DFT results

r²SCAN gives the (100) surface of Nb2Fe (I4/mmm) (4.7 Å thick film) a mean distance to the nearest neighbour of 2.555 Å, a distance between the film's outermost nuclei of 3.144 Å and a shortest distance between two atoms of 2.359 Å.
SCAN+rVV10 predicts that Ca2LaPt2 (I4/mmm) has a density of states within about 0.4 eV of the Fermi level of 0.575 states/eV per atom.
HSE12 gives a (110) film of KNa2P (about 8 Å thick (on the ordered crystal's own axes)) an electron affinity of 2.53 eV.
GGA-PBEsol gives ordered Ga0.2Al0.8N (I-4) an elastic Debye temperature of 823.0 K.